V_O–N complex near the a-Al₂O₃/bixbyite In₂O₃(001) interface, distance from interface 1 into the amorphous Al₂O₃: 1.2 Å; TASK (remark: one site in one model; a metastable level in HSE06; the same calculation in HSE06 missed its lab check); transition level above valence band of bixbyite In2O3 (+2/+1) 1.60 eV; transition level above valence band of bixbyite In2O3 (+1/0) 0.82 eV